TlCdO2Cl [C2/m]; HSE06; volume 18 Å³/atom